Computed values

Task: estimate the r²SCAN+rVV10 result for LiMn3Se2S4 in P-3m1.
Answer: ⟨q_Bader⟩(Li) 0.89 e, ⟨q_Bader⟩(Mn) 1.27 e, ⟨q_Bader⟩(Se) -0.54 e and ⟨q_Bader⟩(S) -0.91 e

Task: estimate the r2SCAN meta-GGA result for Zr2Al in I4/mcm.
Answer: ⟨q_Bader⟩(Zr) 0.69 e and ⟨q_Bader⟩(Al) -1.37 e

Task: estimate the r2SCAN meta-GGA result for Hf2Co2Ni in Immm.
Answer: ⟨q_Bader⟩(Hf) 1.47 e, ⟨q_Bader⟩(Co) -1.11 e and ⟨q_Bader⟩(Ni) -0.72 e

Task: estimate the r²SCAN+rVV10 result for Cs2Cd2Se2S in C2/m.
Answer: ⟨q_Bader⟩(Cs) 0.79 e, ⟨q_Bader⟩(Cd) 0.79 e, ⟨q_Bader⟩(Se) -1.00 e and ⟨q_Bader⟩(S) -1.17 e

Task: estimate the r2SCAN meta-GGA result for Mg4Pd2In in P63/mmc.
Answer: ⟨q_Bader⟩(Mg) 1.52 e, ⟨q_Bader⟩(Pd) -2.07 e and ⟨q_Bader⟩(In) -1.93 e

Task: estimate the r2SCAN meta-GGA result for Li4Rh2TlIn in P-4m2.
Answer: ⟨q_Bader⟩(Li) 0.85 e, ⟨q_Bader⟩(Rh) -1.29 e, ⟨q_Bader⟩(Tl) -0.59 e and ⟨q_Bader⟩(In) -0.23 e

Q: What does r2SCAN meta-GGA give for TaNb2W in P2/m?
A: The ⟨q_Bader⟩(Ta) is 0.15 e, the ⟨q_Bader⟩(Nb) is 0.32 e and the ⟨q_Bader⟩(W) is -0.79 e.

Q: What does r2SCAN meta-GGA give for La3CoIn3Sn2 in P-62m?
A: The ⟨q_Bader⟩(La) is 1.34 e, the ⟨q_Bader⟩(Co) is -0.64 e, the ⟨q_Bader⟩(In) is -0.29 e and the ⟨q_Bader⟩(Sn) is -1.26 e.

Q: What does r²SCAN+rVV10 give for LaAgTe2 in P21/c?
A: The ⟨q_Bader⟩(Ag) is 0.06 e, the ⟨q_Bader⟩(La) is 1.73 e and the ⟨q_Bader⟩(Te) is -0.90 e.

Task: estimate the r²SCAN+rVV10 result for C7H5IO in P21/c.
Answer: ⟨q_Bader⟩(C) 0.10 e, ⟨q_Bader⟩(H) 0.07 e, ⟨q_Bader⟩(O) -1.19 e and ⟨q_Bader⟩(I) 0.17 e

Task: estimate the r2SCAN meta-GGA result for ScNiIrSn in F-43m.
Answer: ⟨q_Bader⟩(Sc) 1.57 e, ⟨q_Bader⟩(Ni) -0.31 e, ⟨q_Bader⟩(Ir) -1.66 e and ⟨q_Bader⟩(Sn) 0.40 e

Task: estimate the r²SCAN+rVV10 result for ordered Zr0.5Ti0.5S2 in P-3m1.
Answer: ⟨q_Bader⟩(Zr) 2.15 e, ⟨q_Bader⟩(Ti) 1.89 e and ⟨q_Bader⟩(S) -1.01 e

Task: estimate the r2SCAN meta-GGA result for ordered Rb0.5Li0.5TbS2 in Cmcm.
Answer: ⟨q_Bader⟩(Rb) 0.82 e, ⟨q_Bader⟩(Li) 0.87 e, ⟨q_Bader⟩(Tb) 1.97 e and ⟨q_Bader⟩(S) -1.40 e

Task: estimate the r2SCAN meta-GGA result for spurrite Ca5Si2O8(CO3).
Answer: ⟨q_Bader⟩(Ca) 1.62 e, ⟨q_Bader⟩(Si) 3.30 e, ⟨q_Bader⟩(C) 2.37 e and ⟨q_Bader⟩(O) -1.55 e

Task: estimate the r2SCAN meta-GGA result for Y2Co5Zn5 in Pmmm.
Answer: ⟨q_Bader⟩(Y) 1.69 e, ⟨q_Bader⟩(Co) -0.39 e and ⟨q_Bader⟩(Zn) -0.28 e

Task: estimate the r2SCAN meta-GGA result for La2PdAu3In4 in P-4m2.
Answer: ⟨q_Bader⟩(La) 1.64 e, ⟨q_Bader⟩(Pd) -0.78 e, ⟨q_Bader⟩(Au) -1.24 e and ⟨q_Bader⟩(In) 0.30 e

Q: What does r²SCAN+rVV10 give for ordered Na0.5Li0.5BaBr3 in P21/c?
A: The ⟨q_Bader⟩(Na) is 0.86 e, the ⟨q_Bader⟩(Li) is 0.91 e, the ⟨q_Bader⟩(Ba) is 1.58 e and the ⟨q_Bader⟩(Br) is -0.82 e.

Q: What does r²SCAN+U give for CrSnIrO6 in P42nm?
A: The ⟨q_Bader⟩(Cr) is 1.97 e, the ⟨q_Bader⟩(Sn) is 2.60 e, the ⟨q_Bader⟩(Ir) is 2.07 e and the ⟨q_Bader⟩(O) is -1.11 e.

Task: estimate the r²SCAN+rVV10 result for C20H18OS in P21.
Answer: ⟨q_Bader⟩(C) 0.01 e, ⟨q_Bader⟩(H) 0.04 e, ⟨q_Bader⟩(O) -1.22 e and ⟨q_Bader⟩(S) 0.30 e

Q: What does r2SCAN meta-GGA give for LaCoN3 in C2/m?
A: The ⟨q_Bader⟩(La) is 1.89 e, the ⟨q_Bader⟩(Co) is 0.53 e and the ⟨q_Bader⟩(N) is -0.81 e.

Q: What does r2SCAN meta-GGA give for CeAgAsO in P4/nmm?
A: The ⟨q_Bader⟩(Ce) is 2.05 e, the ⟨q_Bader⟩(Ag) is 0.07 e, the ⟨q_Bader⟩(As) is -0.86 e and the ⟨q_Bader⟩(O) is -1.26 e.

Q: What does r2SCAN meta-GGA give for LaNi5P2 in Immm?
A: The ⟨q_Bader⟩(La) is 1.52 e, the ⟨q_Bader⟩(Ni) is -0.04 e and the ⟨q_Bader⟩(P) is -0.65 e.

Q: What does r²SCAN+U give for Na2PuO4 in Pbam?
A: The ⟨q_Bader⟩(Na) is 0.89 e, the ⟨q_Bader⟩(Pu) is 2.65 e and the ⟨q_Bader⟩(O) is -1.10 e.

Task: estimate the r2SCAN meta-GGA result for Ca3SnN in Pm-3m.
Answer: ⟨q_Bader⟩(Ca) 1.37 e, ⟨q_Bader⟩(Sn) -2.09 e and ⟨q_Bader⟩(N) -2.01 e